Computed values

crystal & symmetry & observed & method & energy of formation [eV per atom] \\
\hline
NaTiSi2O6 & C2/c, monoclinic & - & r²SCAN & -2.96 \\
CuMg14CdO16 & Pmmm, orthorhombic & - & r2SCAN+U & -2.76 \\
Rb3MnRh2Sn5O16 & P-1, triclinic & - & r²SCAN & -1.71 \\
Rb6PtAu5SnSb3 & Pm & - & r2SCAN+rVV10 & -0.41 \\
SnGeO2F4 & P-1, triclinic & - & r2SCAN+rVV10 & -2.31 \\
Ti28N33 & Fmmm & - & r²SCAN & -1.79 \\
CuCd16Ge8Si8P31 & P1, triclinic & - & r2SCANh & -0.21 \\
Y18O18(CN2)6Te2Se & P-31m, trigonal & - & r²SCAN & -2.61 \\
cubic Rb2PtI6 & - & - & r²SCAN & -0.92 \\
HgZn3S4 & P-43m, cubic & - & r2SCAN+rVV10 & -0.76 \\
Li4RuH4F & P-1 & - & r2SCAN+rVV10 & -0.77 \\
Ta2O5 & Immm, orthorhombic & Ta2O5 (phase not stated): formation enthalpy = -2100 kJ/mol, or -3.1 eV/atom (298 K) & HSE & -2.86 \\
LiNi12IrO14 & R-3, rhombohedral & - & r2SCAN+U & -1.21 \\
NbMoTe3I & C2/m & - & r2SCAN+rVV10 & -0.41 \\
Gd4HfN5 & R-3m, rhombohedral & - & r²SCAN & -1.82 \\
AgSbSiO5 & Pnna & - & r²SCAN & -1.82 \\
AgInSi2O6 & C2/c, monoclinic & - & HSE & -2.16 \\
mullite-type Bi2Fe4O9 & - & - & r2SCAN+U & -1.59 \\
Bi2Si3O9 & P63/m, hexagonal & - & HSE & -2.32 \\
Li6Ba2Mg2Ti6O19 & R-3 & - & r2SCAN+U & -2.99 \\
CaPbS2 & Cmmm & - & r2SCAN+rVV10 & -1.56 \\
BaSe3S4 & P3 & - & r2SCAN+rVV10 & -0.60 \\
MgBe2F6 & C2/c & - & r²SCAN & -3.55 \\
Ta5Se11 & Cmcm, orthorhombic & - & r2SCAN+rVV10 & -0.86 \\